Simulation summary

gaseous IrOCl3, name: trichlorooxoiridium
functional: ωB97M-V//ωB97X-D3(BJ)
remark: a ground state's spin is unsure
contribution of iridium 5d atomic orbitals to the molecular orbital holding the excess electron in the relaxed anion: 51 %
contribution of oxygen 2p atomic orbitals to the molecular orbital holding the excess electron in the relaxed anion: 25 %
contribution of chlorine 3p atomic orbitals to the molecular orbital holding the excess electron in the relaxed anion: 23 %
rms radius of the added electron's orbital at the anion equilibrium geometry: 1.7 Å

N on O's site in amorphous Ga-Zn oxide (Ga:Zn = 1:5), at an O site originally bonded to Ga at 1.82 Å, Zn at 1.94 Å, Zn at 2.07 Å, Zn at 2.11 Å, Fermi level at the conduction band minimum, against ½N2 and ½O2
functional: HSE06 (relaxed in HSE06)
remark: a learned potential made the glass; not checked against measurements, and a related check on crystals missed; one site in one model; includes a lasting rearrangement of the glass
E^f (q = +1): 5.49 eV
E^f (q = -1): 3.66 eV

SiMe3(NMe2) adsorbed on fluorinated monoclinic HfO2(001), with 7.6 bridging F per nm², non-dissociative adsorption, θ = 0.95 nm⁻²
functional: RPBE-D3//r2SCAN+rVV10
remark: not checked against measurements; one of several forms of this termination; the surface is metastable, as it has a lower form
adsorption energy (negative if bound): -1.07 eV

the gas-phase dissociative ionization e⁻ + RhF3 → RhF2⁺ + F + 2 e⁻
functional: PBE0-D3(BJ)//ωB97X-D3(BJ)
remark: not checked against measurements
0 K thermochemical threshold energy: 13.21 eV